Calculated properties

Task: estimate the LAK result for rutile (TiO$_2$).
Answer: theoretical widest gap near the Fermi level 2.404 eV and theoretical gap between filled and empty levels 2.404 eV
Measurements on it find a band gap of 3.0 eV (rutile, bulk).